Calculated properties

Task: estimate the GGA-PBEsol result for a (110)-oriented CsCl-type MgRh surface (thickness t = 13.1 Å).
Answer: γ_surf 1.72 J/m²

Q: What does GGA-PBEsol give for the (110) surface of tungsten molybdenum silicide W₂MoSi₆ (I4/mmm) (thickness t = 9.1 Å)?
A: The work function Φ is 4.39 eV.

Q: What does GGA-PBEsol give for the (11-20) surface of MgCdZn2S4 (P3m1) (7.8 Å film)?
A: The calculated band gap is 2.51 eV.

Task: estimate the GGA-PBEsol result for V_Cs[0] (next to 4 Br, 6 Cs and 4 I) in BrCs₃I₂ (Cmmm) (calculated in a cell of 24 atoms).
Answer: mean outward relaxation of the nearest neighbours around the defect 0.001 Å and maximum host-atom displacement 0.295 Å

Task: estimate the PET-OMat-S (machine-learned potential) result for intermetallic TiV₂Fe₃ (P-3m1).
Answer: isotropic shear modulus μ (Hill approximation) 58.65 GPa, polycrystalline Young's modulus (Hill) 159.4 GPa, largest normal-mode wavenumber at the simulation cell's Brillouin-zone center 290.4 cm⁻¹, E_mix (ref. TiFe and VFe, both Pm-3m) 7.855 meV/atom, isotropic Poisson ratio (VRH) 0.359 and v_L (polycrystal) 6.089 km s⁻¹

Task: estimate the HSE result for the (100) surface of lithium phosphide LiP₅ (Pna2₁) (thickness t = 15.8 Å) (remark: doubtful: the cells may differ in a second way, such as a distortion that only some of them made, so their differences needn't come from the stated change).
Answer: calculated minimum direct band gap 1.535 eV

Task: estimate the r²SCAN result for the (100) surface of HfW (Cmmm) (10.0 Å film).
Answer: work function Φ 3.68 eV

Q: What does GGA-PBE give for a (001)-oriented cesium triiodide surface (Pnma) (thickness t = 5.2 Å)?
A: The IP is 6.10 eV.